First-principles data

Crystal  Functional  Total energy change from the initial state [eV]
Si: the Si(001) surface with 2 F added, structure 4a92a6  DFT (r2SCAN)  -0.40